Computed values

[r²SCAN] amorphous gallium zinc oxide with an atomic Ga:Zn ratio of 2:1, O atom (bonded to 2 Ga and 1 Zn; 3.79 Å from the defect) at an O vacancy (charge 0; the missing O was bonded to 2 Ga and 1 Zn; nearest metals Ga at 1.4 Å, Zn at 1.7 Å, Ga at 1.8 Å, Zn at 3.3 Å and Ga at 3.5 Å) (remark: not checked against measurements; a learned potential made the glass; with the core hole its sign may differ): ΔEB(O 1s, initial state) with respect to the pristine-film O average = 0.10 eV, O 1s BE shift (initial state only, same atom, defective minus pristine) = -0.04 eV
[r²SCAN] amorphous In-Ga-Zn oxide (In:Ga:Zn = 1:3:6), O atom (bonded to 1 In and 2 Ga; 2.97 Å from the defect) at interstitial H (charge -1; as H on metal; nearest metals Ga at 1.6 Å, Ga at 2.0 Å, Ga at 2.9 Å, In at 3.0 Å and Zn at 3.3 Å) (remark: not checked against measurements; a learned potential made the glass; usually not the lowest form at this charge; without the cell's charged background, about 0.2 eV higher per unit of positive charge; with the core hole its sign may differ): ΔEB(O 1s, initial state) with respect to the pristine-film O average = 0.42 eV, O 1s BE shift (initial state only, same atom, defective minus pristine) = 0.05 eV
[r²SCAN] amorphous gallium zinc oxide with an atomic Ga:Zn ratio of 1:5, O atom (bonded to 4 Zn; 2.28 Å from the defect) at an O vacancy (charge 0; the missing O was bonded to 1 Ga and 3 Zn; nearest metals Ga at 1.4 Å, Zn at 1.7 Å, Zn at 2.0 Å, Zn at 2.3 Å and Zn at 3.4 Å) (remark: not checked against measurements; a learned potential made the glass; with the core hole its sign may differ): ΔEB(O 1s, initial state) with respect to the pristine-film O average = 0.21 eV, O 1s BE shift (initial state only, same atom, defective minus pristine) = 0.56 eV
[r²SCAN] a-In–Ga–Zn–O with cation ratio In:Ga:Zn = 1:1:2, O atom (bonded to 3 In; 3.89 Å from the defect) at interstitial H (charge +1; as a hydroxyl; nearest metals Zn at 2.3 Å, Zn at 2.4 Å, Ga at 2.8 Å, Zn at 3.1 Å and Ga at 3.2 Å) (remark: not checked against measurements; a learned potential made the glass; without the cell's charged background, about 0.2 eV higher per unit of positive charge; with the core hole its sign may differ): ΔEB(O 1s, initial state) with respect to the pristine-film O average = -0.17 eV, O 1s BE shift (initial state only, same atom, defective minus pristine) = -0.06 eV
[r²SCAN] amorphous gallium zinc oxide with an atomic Ga:Zn ratio of 1:1, O atom (bonded to 3 Ga and 1 Zn; 3.33 Å from the defect) at an O vacancy holding one H (charge -1; as H on metal; the missing O was bonded to 1 Ga and 3 Zn; nearest metals Zn at 1.7 Å, Ga at 1.7 Å, Zn at 1.8 Å, Zn at 2.1 Å and Zn at 3.7 Å) (remark: not checked against measurements; a learned potential made the glass; it may ionize in a larger cell; metals trap two of the electrons; without the cell's charged background, about 0.2 eV higher per unit of positive charge; with the core hole its sign may differ): ΔEB(O 1s, initial state) with respect to the pristine-film O average = -0.33 eV, O 1s BE shift (initial state only, same atom, defective minus pristine) = -0.18 eV
[r²SCAN] InGaZnO₄ in the amorphous phase, O atom (bonded to 2 In, 1 Ga and 1 Zn; 3.89 Å from the defect) at an O vacancy holding one H (charge -1; as H on metal; the missing O was bonded to 2 In and 1 Zn; nearest metals In at 1.8 Å, In at 1.9 Å, Zn at 2.2 Å, Ga at 2.8 Å and Ga at 3.0 Å) (remark: not checked against measurements; a learned potential made the glass; the structure isn't a minimum in HSE06; it may ionize in a larger cell; metals trap two of the electrons, and in HSE06 such forms are almost never as stable as charge +1; without the cell's charged background, about 0.2 eV higher per unit of positive charge; with the core hole its sign may differ): ΔEB(O 1s, initial state) with respect to the pristine-film O average = -0.38 eV, O 1s BE shift (initial state only, same atom, defective minus pristine) = -0.05 eV
[r²SCAN] a-In–Ga–Zn–O with cation ratio In:Ga:Zn = 2:3:1, O atom (bonded to 2 In, 1 Ga and 1 Zn; 3.67 Å from the defect) at interstitial H (charge -1; as a hydroxyl; nearest metals Ga at 2.3 Å, Zn at 2.5 Å, In at 2.6 Å, Ga at 3.1 Å and In at 3.1 Å) (remark: not checked against measurements; a learned potential made the glass; metals trap two of the electrons, and in HSE06 such forms are almost never as stable as charge +1; includes a lasting rearrangement of the glass; without the cell's charged background, about 0.2 eV higher per unit of positive charge; with the core hole its sign may differ): ΔEB(O 1s, initial state) with respect to the pristine-film O average = 0.40 eV, O 1s BE shift (initial state only, same atom, defective minus pristine) = -0.01 eV
[r²SCAN] a-In–Ga–Zn–O with cation ratio In:Ga:Zn = 2:1:2, O atom (bonded to 3 In and 1 Zn; 3.31 Å from the defect) at an O vacancy (charge +2; the missing O was bonded to 3 In; nearest metals In at 2.3 Å, In at 2.4 Å, In at 2.5 Å, Zn at 3.2 Å and In at 3.4 Å) (remark: not checked against measurements; a learned potential made the glass; includes a lasting rearrangement of the glass; without the cell's charged background, about 0.2 eV higher per unit of positive charge; with the core hole its sign may differ): ΔEB(O 1s, initial state) with respect to the pristine-film O average = 0.48 eV, O 1s BE shift (initial state only, same atom, defective minus pristine) = 0.44 eV
[r²SCAN] amorphous indium zinc oxide with an atomic In:Zn ratio of 1:3, O atom (bonded to 1 In and 3 Zn; 2.85 Å from the defect) at an O vacancy with one H 3.7 Å away (charge -1; as H on metal; the missing O was bonded to 4 Zn; the metals nearest to the vacant site are Zn at 1.3 Å, Zn at 1.7 Å, Zn at 1.7 Å, Zn at 2.8 Å and In at 3.3 Å) (remark: not checked against measurements; a learned potential made the glass; it may ionize in a larger cell; metals trap two of the electrons, and in HSE06 such forms are almost never as stable as charge +1; includes a lasting rearrangement of the glass; without the cell's charged background, about 0.2 eV higher per unit of positive charge; with the core hole its sign may differ): ΔEB(O 1s, initial state) with respect to the pristine-film O average = 0.07 eV, O 1s BE shift (initial state only, same atom, defective minus pristine) = -0.10 eV
[r²SCAN] amorphous indium gallium oxide with an atomic In:Ga ratio of 2:1, O atom (bonded to 4 In; 3.54 Å from the defect) at an O vacancy (charge +2; the missing O was bonded to 2 In and 1 Ga; nearest metals In at 2.2 Å, In at 2.2 Å, Ga at 2.9 Å, In at 3.1 Å and Ga at 3.2 Å) (remark: not checked against measurements; a learned potential made the glass; without the cell's charged background, about 0.2 eV higher per unit of positive charge; with the core hole its sign may differ): ΔEB(O 1s, initial state) with respect to the pristine-film O average = -0.47 eV, O 1s BE shift (initial state only, same atom, defective minus pristine) = 0.12 eV
[r²SCAN] amorphous gallium zinc oxide with an atomic Ga:Zn ratio of 5:1, O atom (bonded to 2 Ga; 3.73 Å from the defect) at interstitial H (charge -1; as a hydroxyl; nearest metals Ga at 2.4 Å, Ga at 2.5 Å, Ga at 2.8 Å, Ga at 3.0 Å and Ga at 3.2 Å) (remark: not checked against measurements; a learned potential made the glass; metals trap two of the electrons; includes a lasting rearrangement of the glass; without the cell's charged background, about 0.2 eV higher per unit of positive charge; with the core hole its sign may differ): ΔEB(O 1s, initial state) with respect to the pristine-film O average = -0.50 eV, O 1s BE shift (initial state only, same atom, defective minus pristine) = 0.09 eV
[r²SCAN] amorphous indium zinc oxide with an atomic In:Zn ratio of 5:1, O atom (bonded to 3 In; 3.74 Å from the defect) at interstitial H (charge +1; as a hydroxyl; nearest metals In at 2.5 Å, In at 2.6 Å, In at 2.7 Å, In at 2.8 Å and Zn at 2.9 Å) (remark: not checked against measurements; a learned potential made the glass; without the cell's charged background, about 0.2 eV higher per unit of positive charge; with the core hole its sign may differ): ΔEB(O 1s, initial state) with respect to the pristine-film O average = 0.01 eV, O 1s BE shift (initial state only, same atom, defective minus pristine) = 0.24 eV